DFT (r2SCAN) run on FeCoNiAl in F-43m, No. 216, neutral aluminum antisite on the iron site, calculated in a cell of 32 atoms finished: density of states within about 0.4 eV of the Fermi level = 0.539 states/eV per atom, spin polarisation near the Fermi level = -50.85 %, net spin moment of the cell = 39.15 μB, largest spin moment on one atom = 3.179 μB
vdW-DF2 run on W2AgCuAl8 in P312, No. 149, neutral tungsten vacancy (next to 9 Al and 3 Cu), calculated in a cell of 36 atoms finished: density of states within about 0.4 eV of the Fermi level = 0.478 states/eV per atom
DFT (r2SCAN) run on Y8GeP3Te4 in R-3m, No. 166, neutral yttrium vacancy (next to 1 Ge, 2 P and 3 Te), calculated in a cell of 32 atoms finished: density of states within about 0.4 eV of the Fermi level = 0.256 states/eV per atom
DFT (r2SCAN) run on Au5Cu2InSn8 in P-1 finished: density of states within about 0.4 eV of the Fermi level = 0.365 states/eV per atom